DFT results

According to r2SCAN meta-GGA, Al9CaSr4 (R-3m) has an unscreened plasma frequency of 3.21 eV, an RMS Fermi velocity of 4.82 ×10⁵ m/s, a product of resistivity and mean free path of 24.6 ×10⁻¹⁶ Ω m², a lowest plasma frequency ωp of 1.64 eV, a Drude plasma energy (maximum over directions) of 3.76 eV and a ρ0λ along the best axis of 18.5 ×10⁻¹⁶ Ω m². At the r2SCAN meta-GGA level, AlGa3Au4Y2 (P-4m2) shows an unscreened plasma frequency of 5.64 eV, an RMS Fermi velocity of 7.53 ×10⁵ m/s, a product of resistivity and mean free path of 12.3 ×10⁻¹⁶ Ω m², a lowest plasma frequency ωp of 5.31 eV, a Drude plasma energy (maximum over directions) of 5.80 eV and a ρ0λ along the best axis of 11.5 ×10⁻¹⁶ Ω m².